Formula  Space group  Case  Theory  Remark  Calculated band gap [eV]
tetragonal intermetallic Fe2AgAl3  No. 123  -  DFT (PBEsol)  -  0.0
rhombohedral Cl6CsI  No. 148  biaxial ε_∥ = -3%, (0001) plane  DFT (PBEsol)  -  2.3
orthorhombic C3OTi4  No. 65  -  AM05  -  0.0
tetragonal potassium lead fluoride KPb2F5  No. 139  -  DFT-LDA  -  3.7
monoclinic ordered PbMg0.5Zn0.5S2  No. 6  in the Pb2MgZnSe4 lattice  TASK  doubtful: a control may not isolate what it is meant to, or may not be quite as described  3.3
Zr4Pt7Ge6  Im-3m  at 2.5 GPa  DFT (PBEsol)  -  0.0
tetragonal ZnB2O4 (zinc metaborate)  No. 87  -  hybrid DFT (HSE06)  -  5.4
monoclinic GaCl3 (gallium(III) chloride)  No. 14  8 GPa  evGW0@PBEsol  -  5.5
tetragonal As2Ga4NP  No. 115  -  hybrid DFT (HSE06)  -  0.8
Ba4Al6O12S  I-43m  -  WC  -  3.1
Hf2VSn  P4/mmm  -  DFT (r2SCAN)  -  0.0
rhombohedral Ag3AsO3  No. 161  (0001) biaxial strain, ε_∥ = +1.5%, ε_⊥ = 0  hybrid DFT (HSE06)  -  2.9